Computed values

Crystal & Space group & System & Method & Remark & Result \\
\hline
orthorhombic Lu2Mo3O12 & - & - & PBE0 & - & magnetic moment per atom 0.00 μ_B/atom \\
monoclinic Fe-Co-Ga compound FeCo4Ga & C2/m & (101) slab & r2SCAN meta-GGA & - & surface energy σ 2.20 J m⁻² \\
triclinic NaAg7Cd4Si4S16 & P1 & - & r2SCANh & - & magnetic moment per atom 0.00 μ_B/atom \\
beta′-MoO3 & - & (001) slab & r2SCAN+U & - & surface energy σ 0.29 J m⁻² \\
YNiO3 & P21/c & - & r2SCAN+U & - & formation energy from the elements -2.51 eV/atom \\
Ba2LuAuO4 & P4/mmm & (100) surface & r2SCAN meta-GGA & - & surface energy σ 0.78 J m⁻² \\
orthorhombic silver magnesium indium selenide AgMgInSe3 & C2221 & (130) slab & r2SCAN meta-GGA & - & ionisation potential from a semi-local functional 5.91 eV; E_vac − E_CBM (semilocal DFT) 4.72 eV \\
rhombohedral yttrium iridium oxide Y6IrO12 & R-3 & - & HSE06 hybrid DFT & - & computed band gap 2.20 eV \\
rhombohedral scandium indium sulfide Sc3InS6 & R3 & - & HSE06 hybrid DFT & - & computed band gap 2.39 eV \\
trigonal MnSnTeO6 & P321 & - & r2SCAN meta-GGA & - & B0 153 GPa \\
monoclinic Ba15PbHf4Ti12O48 & Cm & - & HSE06 hybrid DFT & - & magnetic moment per atom 0.00 μ_B/atom \\
La2SnI8 & C2/m & - & r2SCAN+rVV10 & - & magnetic moment per atom 0.00 μ_B/atom \\
tetragonal hafnium silicide Hf3Si & P42/n & B_i & r2SCAN meta-GGA & - & B binding energy (one added atom) 0.14 eV; relaxation volume of one B interstitial 6.0 Å³; difference in total cell magnetic moment (with minus without one interstitial B atom) 0.00 Bohr magnetons \\
orthorhombic ordered In0.5Al0.5N & Pna21 & (100) slab & r2SCAN meta-GGA & - & E_vac − E_CBM (semilocal DFT) 3.76 eV; ionisation potential from a semi-local functional 5.84 eV \\
hexagonal Ca-Cu-Al compound CaCu2Al & P63/mmc & - & r2SCAN meta-GGA & - & shear modulus G 35 GPa; modulus of elasticity 87 GPa \\
tetragonal beryllium cadmium tin antimonide Be7CdSn8Sb16 & I-4 & - & HSEsol & - & cell volume per atom 27.9 Å^3/atom \\
rhombohedral Y-Fe-Ni compound Y2Fe2Ni15 & R-3m & - & r2SCAN meta-GGA & - & B0 170 GPa \\
Mg2Ni3Si Laves phase & - & - & r2SCAN meta-GGA & - & ρ 5.41 g/cm³; energy above the convex hull of competing phases -35 meV atom⁻¹; atomisation energy per atom 4.12 eV/atom; DOS at the Fermi level 0.37 per eV per atom \\
orthorhombic Zn2GeAs4 & Pnma & (001) slab & r2SCAN meta-GGA & - & surface energy σ 0.39 J m⁻² \\
cubic La-Th compound LaTh31 & Pm-3m & - & r2SCAN meta-GGA & - & cell volume per atom 32.2 Å^3/atom \\
rhombohedral ordered YSe0.5S0.5 & R3m & - & DFT (PBEsol) & - & cell volume per atom 21.9 Å^3/atom \\
tetragonal barium strontium tin oxide Ba4SrSn5O15 & P4/mmm & - & r2SCAN meta-GGA & - & formation energy from the elements -2.46 eV/atom \\
orthorhombic cadmium zinc oxide Cd2ZnO3 & Cmc21 & - & a search for surface states (r2SCAN) & may differ on a face or cut of like energy & computed total in-gap energy width of surface states 0.21 eV; computed intrusion of filled surface bands into the bulk gap 0.21 eV; computed extent of unoccupied surface states into the band gap 0.00 eV \\
Hf5ZrN4 & C2/m & - & r2SCAN+rVV10 & - & B0 216 GPa \\
orthorhombic zirconium rhodium silicide Zr2Rh5Si3 & Cmc21 & (010) slab & the study of adsorption in HSE06 (starting from r2SCAN's structures) & - & energy of adsorption of CO from the Heyd–Scuseria–Ernzerhof (HSE06) functional -1.834 eV \\
Ca2AlO3Cl & P4/nmm & - & r2SCAN meta-GGA & - & magnetic moment per atom 0.00 μ_B/atom \\
orthorhombic VOBr & Pmmn & - & r2SCAN+rVV10 & - & barrier height for layer gliding 4.13 meV Å⁻²; interlayer sliding barrier (at the harder gap if there are two) 4.13 meV Å⁻² \\
Sr2AuSb & Fm-3m & - & r2SCAN meta-GGA & - & formation energy from the elements -1.07 eV/atom \\
beta-Ca3N2 & - & - & r2SCAN meta-GGA & - & cell volume per atom 18.1 Å^3/atom \\
orthorhombic Ca2PO3N & Pnma & start: r²SCAN & G₀W₀@r2SCAN & - & minimum direct band gap Eg (G0W0 on r2SCAN) 6.51 eV; energy of the minimum direct gap above Eg in r²SCAN-based G₀W₀ 0.00 eV \\
TiNbSbO6 & P21/c & - & r2SCAN meta-GGA & - & ρ 5.36 g/cm³; energy above the convex hull of competing phases 9 meV atom⁻¹; atomisation energy per atom 6.05 eV/atom \\
monoclinic lithium hafnium molybdenum oxide Li2HfMoO6 & Pc & - & r2SCAN meta-GGA & - & formation energy from the elements -2.65 eV/atom \\